DFT results

r2SCAN meta-GGA predicts that ZrIr3 on SiGe(110) has an interfacial energy per unit area (γ_int) of -0.08 J m⁻².